Calculated properties

PBEsol gives palladium sulfide [P4₂/mmc] a B0 of 115 GPa.